{"compound": "amorphous InGaZnO4 with a low mass density of 4.75 g cm⁻³", "system": "O atom (bonded to 1 Ga and 2 Zn at 1.76 to 1.97 Å), defect-free, quenched sample 5", "method": "r2SCAN", "remark": "such values missed their lab check; a learned potential made the glass; the sign means little, as η is near 1", "quadrupole coupling C_Q of ¹⁷O [MHz]": 4.69, "field-gradient asymmetry η": 0.92}
{"compound": "a-Ga-Zn-O (cation ratio Ga:Zn = 1:1)", "system": "O atom (bonded to 1 Ga and 2 Zn at 1.83 to 1.97 Å), defect-free, quenched sample 2", "method": "r2SCAN", "remark": "such values missed their lab check; a learned potential made the glass", "quadrupole coupling C_Q of ¹⁷O [MHz]": 4.43, "field-gradient asymmetry η": 0.85}
{"compound": "amorphous InGaZnO_x (In/Ga/Zn molar ratio 2/1/1)", "system": "O atom (bonded to 2 In, 1 Ga and 1 Zn; 2.56 Å from the defect) at an O vacancy holding one H (charge +1; as H on metal; the missing O was bonded to 2 In and 2 Zn; nearest metals Zn at 1.8 Å, Zn at 2.0 Å, In at 2.3 Å, In at 2.6 Å and Ga at 3.4 Å)", "method": "r2SCAN", "remark": "such values missed their lab check; a learned potential made the glass; the sign means little, as η is near 1", "quadrupole coupling C_Q of ¹⁷O [MHz]": 1.52, "field-gradient asymmetry η": 0.98}
{"compound": "a-In-Zn-O (cation ratio In:Zn = 5:1)", "system": "O atom (bonded to 3 In and 1 Zn at 2.03 to 2.22 Å), defect-free, quenched sample 1", "method": "HSE06 on r²SCAN geometries", "remark": "such values missed their lab check; a learned potential made the glass", "quadrupole coupling C_Q of ¹⁷O [MHz]": 1.55}
{"compound": "a-In-Zn-O (cation ratio In:Zn = 1:2)", "system": "O atom (bonded to 2 In and 2 Zn; 3.39 Å from the defect) at an O vacancy holding one H (charge +1; as H on metal; the missing O was bonded to 2 In and 2 Zn; nearest metals Zn at 2.0 Å, Zn at 2.1 Å, In at 2.1 Å, In at 2.4 Å and Zn at 3.4 Å)", "method": "HSE06 on r²SCAN geometries", "remark": "such values missed their lab check; a learned potential made the glass", "quadrupole coupling C_Q of ¹⁷O [MHz]": -3.70}
{"compound": "amorphous In-Ga oxide (In:Ga = 1:1)", "system": "O atom (bonded to 3 In and 1 Ga; 3.06 Å from the defect) at an O vacancy (charge +2; the missing O was bonded to 1 In and 3 Ga; nearest metals In at 2.0 Å, Ga at 2.3 Å, Ga at 2.5 Å, Ga at 2.6 Å and Ga at 2.9 Å)", "method": "HSE06 on r²SCAN geometries", "remark": "such values missed their lab check; a learned potential made the glass", "quadrupole coupling C_Q of ¹⁷O [MHz]": 2.85}
{"compound": "a-In-Ga-O (cation ratio In:Ga = 2:1)", "system": "O atom (neighbours Ga at 1.92 Å (which has 4 O), Ga at 1.93 Å (6 O), In at 2.23 Å (4 O), In at 2.62 Å (7 O); 2.34 Å from the defect) at an O vacancy (charge 0; the missing O was bonded to 2 In and 1 Ga; nearest metals In at 1.5 Å, In at 1.8 Å, Ga at 1.9 Å, Ga at 3.5 Å and In at 3.6 Å)", "method": "LAK on r²SCAN geometries", "remark": "such values missed their lab check; a learned potential made the glass", "quadrupole coupling C_Q of ¹⁷O [MHz]": 3.61, "field-gradient asymmetry η": 0.45}
{"compound": "amorphous InGaZnO_x (In/Ga/Zn molar ratio 4/2/3)", "system": "O atom (neighbours In at 2.08 Å (which has 4 O), In at 2.09 Å (5 O), In at 2.21 Å (6 O); 2.28 Å from the defect) at an O vacancy (charge +2; the missing O was bonded to 4 In; nearest metals In at 2.3 Å, In at 2.3 Å, In at 2.6 Å, In at 2.6 Å and In at 3.3 Å)", "method": "LAK on r²SCAN geometries", "remark": "such values missed their lab check; a learned potential made the glass", "quadrupole coupling C_Q of ¹⁷O [MHz]": 4.84, "field-gradient asymmetry η": 0.78}
{"compound": "a-Ga-Zn-O (cation ratio Ga:Zn = 1:2)", "system": "O atom (bonded to 1 Ga and 3 Zn; 2.96 Å from the defect) at interstitial H (charge -1; as H on metal; nearest metals Zn at 1.7 Å, Zn at 1.7 Å, Zn at 2.8 Å, Ga at 2.8 Å and Zn at 3.1 Å)", "method": "HSE06 on r²SCAN geometries", "remark": "such values missed their lab check; a learned potential made the glass; usually not the lowest form at this charge", "quadrupole coupling C_Q of ¹⁷O [MHz]": -2.21}
{"compound": "amorphous InGaZnO_x (In/Ga/Zn molar ratio 1/1/2)", "system": "O atom (bonded to 2 Ga and 1 Zn; 3.73 Å from the defect) at interstitial H (charge +1; as a hydroxyl; nearest metals Zn at 2.6 Å, In at 2.6 Å, In at 2.8 Å, Zn at 2.8 Å and Ga at 3.0 Å)", "method": "LAK on r²SCAN geometries", "remark": "such values missed their lab check; a learned potential made the glass", "quadrupole coupling C_Q of ¹⁷O [MHz]": 4.60}
{"compound": "amorphous InGaZnO_x (In/Ga/Zn molar ratio 5/1/6)", "system": "O atom (bonded to 2 In and 1 Zn; to 3 In and 1 Zn without the defect; 3.27 Å from the defect) at an O vacancy (charge +2; the missing O was bonded to 1 In, 1 Ga and 1 Zn; nearest metals Zn at 2.4 Å, Ga at 2.7 Å, In at 2.8 Å, Zn at 3.2 Å and Zn at 3.3 Å)", "method": "HSE06 on r²SCAN geometries", "remark": "such values missed their lab check; a learned potential made the glass", "quadrupole coupling C_Q of ¹⁷O [MHz]": 3.14}
{"compound": "amorphous InGaZnO_x (In/Ga/Zn molar ratio 2/2/1)", "system": "O atom (bonded to 2 Ga and 1 Zn; 3.88 Å from the defect) at interstitial H (charge -1; as a hydroxyl; nearest metals Zn at 2.5 Å, Ga at 2.5 Å, In at 2.7 Å, Ga at 2.8 Å and Ga at 2.8 Å)", "method": "r2SCAN", "remark": "such values missed their lab check; a learned potential made the glass; metals trap two of the electrons, and in HSE06 such forms are almost never as stable as charge +1", "quadrupole coupling C_Q of ¹⁷O [MHz]": 5.43, "field-gradient asymmetry η": 0.47}
{"compound": "amorphous InGaZnO_x (In/Ga/Zn molar ratio 3/1/2)", "system": "O atom (bonded to 1 In, 1 Ga and 1 Zn at 1.94 to 2.16 Å), defect-free, quenched sample 2", "method": "LAK on r²SCAN geometries", "remark": "such values missed their lab check; a learned potential made the glass", "quadrupole coupling C_Q of ¹⁷O [MHz]": -3.78}
{"compound": "amorphous InGaZnO_x (In/Ga/Zn molar ratio 1/2/1)", "system": "O atom (bonded to 1 In and 2 Ga; 3.03 Å from the defect) at an O vacancy (charge 0; the missing O was bonded to 1 In, 2 Ga and 1 Zn; nearest metals Ga at 1.6 Å, In at 1.6 Å, Zn at 1.9 Å, Ga at 3.2 Å and Ga at 3.2 Å)", "method": "r2SCAN", "remark": "such values missed their lab check; a learned potential made the glass; includes a lasting rearrangement of the glass", "quadrupole coupling C_Q of ¹⁷O [MHz]": 5.32, "field-gradient asymmetry η": 0.29}
{"compound": "amorphous InGaZnO_x (In/Ga/Zn molar ratio 1/3/2)", "system": "O atom (bonded to 1 In, 2 Ga and 1 Zn at 1.83 to 2.43 Å), defect-free, quenched sample 4", "method": "HSE06 on r²SCAN geometries", "remark": "such values missed their lab check; a learned potential made the glass", "quadrupole coupling C_Q of ¹⁷O [MHz]": -3.15}
{"compound": "amorphous InGaZnO_x (In/Ga/Zn molar ratio 2/1/2)", "system": "O atom (bonded to 1 In, 1 Ga and 1 Zn at 1.83 to 2.15 Å), defect-free, quenched sample 2", "method": "LAK on r²SCAN geometries", "remark": "such values missed their lab check; a learned potential made the glass", "quadrupole coupling C_Q of ¹⁷O [MHz]": 4.68}
{"compound": "a-Ga-Zn-O (cation ratio Ga:Zn = 2:1)", "system": "O atom (bonded to 2 Ga and 1 Zn; 3.72 Å from the defect) at an O vacancy holding two H (charge 0; as two H on metals; the missing O was bonded to 3 Ga; nearest metals Ga at 1.9 Å, Ga at 2.0 Å, Ga at 2.4 Å, Ga at 3.3 Å and Ga at 3.4 Å)", "method": "LAK on r²SCAN geometries", "remark": "such values missed their lab check; a learned potential made the glass", "quadrupole coupling C_Q of ¹⁷O [MHz]": 5.99}
{"compound": "amorphous InGaZnO_x (In/Ga/Zn molar ratio 1/3/6)", "system": "O atom (bonded to 1 Ga and 3 Zn; 2.89 Å from the defect) at an O vacancy holding two H (charge +2; as one H on metal and a hydroxyl; the missing O was bonded to 1 In, 1 Ga and 1 Zn; nearest metals Ga at 2.1 Å, Zn at 2.5 Å, In at 2.7 Å, Zn at 3.3 Å and Ga at 3.5 Å)", "method": "HSE06 on r²SCAN geometries", "remark": "such values missed their lab check; a learned potential made the glass", "quadrupole coupling C_Q of ¹⁷O [MHz]": -1.42}
{"compound": "amorphous In-Ga-Zn oxide (In:Ga:Zn = 10:1:1)", "system": "O atom (bonded to 4 In; 3.47 Å from the defect) at interstitial H (charge -1; as H on metal; nearest metals In at 1.9 Å, In at 2.0 Å, Ga at 2.8 Å, Ga at 3.0 Å and In at 3.1 Å)", "method": "r2SCAN", "remark": "such values missed their lab check; a learned potential made the glass; usually not the lowest form at this charge", "quadrupole coupling C_Q of ¹⁷O [MHz]": 2.29, "field-gradient asymmetry η": 0.71}
{"compound": "a-In-Ga-O (cation ratio In:Ga = 3:1)", "system": "O atom (bonded to 3 In at 2.06 to 2.14 Å), defect-free, quenched sample 3", "method": "r2SCAN", "remark": "such values missed their lab check; a learned potential made the glass", "quadrupole coupling C_Q of ¹⁷O [MHz]": 3.73, "field-gradient asymmetry η": 0.62}
{"compound": "a-In-Zn-O (cation ratio In:Zn = 1:3)", "system": "O atom (bonded to 4 Zn; 3.58 Å from the defect) at interstitial H (charge -1; as H on metal; nearest metals Zn at 1.7 Å, Zn at 1.7 Å, In at 2.6 Å, Zn at 2.8 Å and Zn at 3.0 Å)", "method": "r2SCAN", "remark": "such values missed their lab check; a learned potential made the glass; usually not the lowest form at this charge; includes a lasting rearrangement of the glass", "quadrupole coupling C_Q of ¹⁷O [MHz]": 2.16, "field-gradient asymmetry η": 0.69}
{"compound": "amorphous InGaZnO_x (In/Ga/Zn molar ratio 4/1/1)", "system": "O atom (bonded to 4 In at 2.06 to 2.47 Å), defect-free, quenched sample 1", "method": "r2SCAN", "remark": "such values missed their lab check; a learned potential made the glass", "quadrupole coupling C_Q of ¹⁷O [MHz]": 3.56, "field-gradient asymmetry η": 0.55}
{"compound": "glassy In2O3", "system": "O atom (bonded to 4 In; 2.61 Å from the defect) at an O vacancy holding one H (charge -1; as H on metal; the missing O was bonded to 3 In; nearest metals In at 1.4 Å, In at 1.9 Å, In at 2.3 Å, In at 3.1 Å and In at 3.8 Å)", "method": "r2SCAN", "remark": "such values missed their lab check; a learned potential made the glass; metals trap two of the electrons, and in HSE06 such forms are almost never as stable as charge +1; the sign means little, as η is near 1", "quadrupole coupling C_Q of ¹⁷O [MHz]": -2.15, "field-gradient asymmetry η": 0.98}
{"compound": "amorphous InGaZnO_x (In/Ga/Zn molar ratio 1/1/4)", "system": "O atom (bonded to 2 In and 2 Zn; 3.20 Å from the defect) at interstitial H (charge -1; as H on metal; nearest metals Zn at 1.6 Å, Zn at 1.9 Å, Zn at 2.6 Å, Zn at 2.8 Å and Zn at 2.9 Å)", "method": "LAK on r²SCAN geometries", "remark": "such values missed their lab check; a learned potential made the glass; usually not the lowest form at this charge; includes a lasting rearrangement of the glass", "quadrupole coupling C_Q of ¹⁷O [MHz]": 1.80}
{"compound": "amorphous InGaZnO_x (In/Ga/Zn molar ratio 3/1/1)", "system": "O atom (of a hydroxyl; neighbours In at 2.12 Å (which has 7 O), In at 2.18 Å (6 O); H at 0.992 Å; 0.99 Å from the defect) at interstitial H (charge +1; as a hydroxyl; nearest metals In at 2.4 Å, In at 2.8 Å, Zn at 2.8 Å, In at 2.8 Å and In at 2.9 Å)", "method": "HSE06 on r²SCAN geometries", "remark": "such values missed their lab check; a learned potential made the glass; the sign means little, as η is near 1", "quadrupole coupling C_Q of ¹⁷O [MHz]": -4.75, "field-gradient asymmetry η": 0.92}